Q: What does GGA-PBEsol give for Ge5Si7 (P3m1)?
A: The calculated E_g (direct) is 0.817 eV.

Q: What does SevenNet-l3i5 (machine-learned potential) give for Sr3Sc2O5Te (#123)?
A: The B_0 is 80 GPa.

Q: What does mBEEF give for BaIrSiO6 (#149)?
A: The volume per atom is 13.9 Å3/atom.

Task: estimate the PET-OMat-S+D3(BJ) (machine-learned potential) result for ordered GaTe0.5S0.5 (#12).
Answer: volume per atom 26.2 Å3/atom

Q: What does PET-MAD-S 1.6 (machine-learned potential) give for Ra4As3PH4 (#160)?
A: The highest Γ-point phonon frequency of the simulation cell is 2175 cm-1 and the enthalpy of mixing ΔH_mix from the R3m end members RaAsH and RaPH is 4.456 meV atom⁻¹.

Q: What does HSE06 hybrid DFT give for Ti2MoSi2 (#12) (with the lattice vectors of Ti2MoAl2)?
A: The calculated band gap is 0.00 eV.

Task: estimate the HSE06 hybrid DFT result for Ca2AuBi (#225) (remark: doubtful: the gap is so narrow that the bands may be crossed or inverted).
Answer: calculated band gap 0.07 eV

Task: estimate the r2SCAN+SOC result for LuScN2 (#156).
Answer: formation enthalpy -2.12 eV atom⁻¹

Task: estimate the B3PW91 result for cinnabar-type HgO (uniaxially strained by +2.4% along [0001], zero transverse strain).
Answer: calculated band gap 3.07 eV
In the lab, unstrained HgO (Pnma) shows a band gap of 2.21 eV (300 K).

Task: estimate the GGA-PBEsol result for Lu2O2Se (P-3m1).
Answer: formation enthalpy -3.10 eV atom⁻¹

Q: What does DFT-LDA give for Pb7Si (#215) (remark: doubtful: it includes the strain energy of another functional's geometry)?
A: The formation enthalpy is 0.35 eV atom⁻¹.

Q: What does r2SCAN meta-GGA give for AgCuGa2Te3S (#8) ((001) plane strained biaxially by +3%, remaining dimensions unchanged)?
A: The mean nearest-neighbour distance is 2.487 Å, the d_min(Cu–first shell) is 2.313 Å and the longest center-to-vertex distance in the Cu coordination polyhedron is 2.313 Å.

Q: What does DFT-LDA give for Bi2H2ClI3 (#156)?
A: The m_e* is 0.28 m_e.

Q: What does sX-LDA give for Ge2Si (I41/amd) (+1% biaxial strain in the (110) plane)?
A: The calculated E_g (direct) is 0.685 eV.

Q: What does SOGGA give for Rb2CdF2I2 (#139) ((001)-plane biaxial strain: -1.5%)?
A: The energy relative to the unstrained structure is 3.018 meV atom⁻¹ and the mean in-plane stress (negative in compression) is -1.072 GPa.

Q: What does GGA-PBEsol give for Ba2AgAs (Fm-3m) (remark: doubtful)?
A: The orientationally averaged electronic relative permittivity ε_r,∞ is 31.19 and the directionally averaged long-wavelength refractive index is 5.585.